First-principles data

Within r2SCAN meta-GGA, the N$_{i}$ defect in Mo$_{3}$Si (space group Pm$\bar{3}$n, cubic) (NH$_{3}$/H$_{2}$ atmosphere at 1 bar per gas, in the absence of compound formation) (remark: not checked against measurements) is found to have a log₁₀ solubility of N (N/host atomic ratio) at 100 °C of -39.0, a log₁₀ solubility of N (N/host atomic ratio) at 400 °C of -20.8 and a log₁₀ solubility of N (N/host atomic ratio) at 800 °C of -12.1.